Simulation summary

With PBEsol+D3(BJ), we obtain for γ′-gallium monoselenide (external pressure of 3 GPa) a computed direct band gap of 0.787 eV. Experiment gives GaSe (ε, P-6m2) at ambient pressure a smallest direct gap of 2.13 eV (single crystal, 4.2 K, magneto-optical absorption).
Calculations on AgAsS (space group Pnma) with r²SCAN (remark: without LO-TO splitting) yield a highest-frequency Γ mode without LO–TO splitting of 394 cm^-1.